Calculated properties

At the PBE0-D3(BJ)//ωB97X-D3(BJ) level, gaseous Ta(O)H2 (name: dihydridooxotantalum) (remark: not checked against measurements; a ground state's spin is unsure) shows an adiabatic electron affinity E_ea of 1.23 eV and a negative-ion vertical detachment energy of 1.49 eV.
According to PBEsol, Al randomly substituted for Mo in Mo2N [I41/amd, #141] (6.2 defects per 100 lattice sites, i.e. 9% of the Mo sublattice) (remark: the perfect host distorts too; even the perfect host changes shape in PBEsol, so it may not keep this structure) has a d_min(Al–Al) of 2.82 Å, a minimum Al–N nearest-neighbor distance of 1.95 Å, a minimum Al–Mo nearest-neighbor distance of 2.66 Å, a d_min(N–N) of 2.72 Å, a minimum N–Mo nearest-neighbor distance of 2.05 Å and a d_min(Mo–Mo) of 2.60 Å.
According to optB88-vdW//rev-vdW-DF2, the reaction MoH(Cp)* → Mo(Cp)* + H* on Mo(110) (remark: the same calculation in rev-vdW-DF2 missed its lab check) has a transition-state energy relative to the adsorbed reactant of 0.36 eV.
According to a collision-limit estimate on CCSD(T)//PBE0-D3(BJ) with Lindemann falloff, the gas-phase reaction CH3NNH → CH3NN + H (remark: not checked against measurements) has an upper-limit log10 k (k in s⁻¹) at 300 °C with 100 Pa of N2 as bath gas of -10.0.
At the rev-vdW-DF2 level, SiH3OCH(CH2N(CH3)2)(CH3) adsorbed on the Ni termination of δ-Ni2Si(100) (unit cell with b < a < c) (remark: some starts fell apart, so it may be short-lived) shows a r(O–Si) within the adsorbate of 1.67 Å and a maximum Si-H bond length within the adsorbate of 1.81 Å.
At the LAK + Landauer transport level, the θ-CuAl2 grain boundary (asymmetric, 32°, planes (-3 -2 3)/(-1 -3 8)) (remark: the same calculation in r2SCAN missed its lab check on pure metals' clean boundaries) shows a resistance–area product (RA) of 1.01 fΩ m², a mean probability of electron backscattering into the (-3 -2 3) grain for incidence from that grain of 47.7 %, a mean probability of electron backscattering into the (-1 -3 8) grain for incidence from that grain of 52.3 % and a Landauer–Büttiker conductance per unit area of 0.4957 ×10¹⁵ S/m².
At the r2SCAN+rVV10 level, a Pca2_1 Hf0.5Zr0.5O2 (101) slab in vacuum (8 cation layers) (polar c axis, alternating Hf and Zr planes, 1×2 supercell, 1 OH⁻ adsorbed on the positive surface and 1 H⁺ on the negative surface per 74 Å² cell) (remark: the same calculation in HSE06 missed its lab check; sensitive to the arrangement of H; the k-mesh can miss a band edge) shows a depth of the bulk valence band maximum below the vacuum level of the positive polar face of 6.18 eV and an ionisation potential from the bulk valence band maximum at the negatively polarised face of 6.88 eV.
According to HSE06 on r2SCAN geometries, an O atom (bonded to 4 In at 2.13 to 2.43 Å) in low-density amorphous structure of InGaZnO4 at 5.53 grams per cubic centimetre (defect-free, melt-quenched sample 3) (remark: such values missed their lab check; a learned potential made the glass) has a ¹⁷O quadrupole coupling constant (C_Q) of 3.45 MHz.